AlMn4SiTi2 (P4/mmm) was studied in DFT (r2SCAN), where its formation energy from the elements equals -0.3 eV/atom. CaPtO3 (Pnma) (no spin) was studied in r2SCAN+rVV10, where its formation energy from the elements equals -1.8 eV/atom. Al2MnO2Ru3Zr6 (R-3m) was studied in DFT (PBEsol), where its formation energy from the elements equals -1.2 eV/atom. Co2GeSn2 (Cmcm) was studied in DFT (r2SCAN), where its formation energy from the elements equals 0.1 eV/atom. Co2Fe3Rh (P4/mmm) was studied in r2SCAN+rVV10, where its formation energy from the elements equals -0.2 eV/atom. CCrMnTi (P4/nmm) was studied in DFT (r2SCAN), where its formation energy from the elements equals -0.5 eV/atom. Ge2N (P21/c) was studied in DFT (r2SCAN), where its formation energy from the elements equals 0.0 eV/atom. Within DFT (r2SCAN), Y4ZrSi (C2/m) is found to have a formation energy from the elements of -0.3 eV/atom. Sr2MoO4 (I4/mmm) was studied in hybrid DFT (HSE06), where its formation energy from the elements equals -2.5 eV/atom. Bi2NbO5 (P2/c) was studied in r2SCAN+rVV10, where its formation energy from the elements equals -2.0 eV/atom. H9Ir2O8Th6 (P4/m) was studied in r2SCAN+rVV10, where its formation energy from the elements equals -2.3 eV/atom. Within DFT (r2SCAN), Al2N4W (P4122) is found to have a formation energy from the elements of -0.9 eV/atom. Co12P7Sc2 (P-6) was studied in DFT (r2SCAN), where its formation energy from the elements equals -0.7 eV/atom. Within DFT (r2SCAN), CaRuSb2Te6 (Pm) is found to have a formation energy from the elements of -0.5 eV/atom. Within r2SCAN+rVV10, iron ditelluride (C2/m) is found to have a formation energy from the elements of 0.0 eV/atom. Experimentally, FeTe2 (Pnnm) has a formation enthalpy of -17.2 kcal/mol (298 K). Within r2SCAN+rVV10, Mo3PN4 (P3m1) is found to have a formation energy from the elements of -0.6 eV/atom.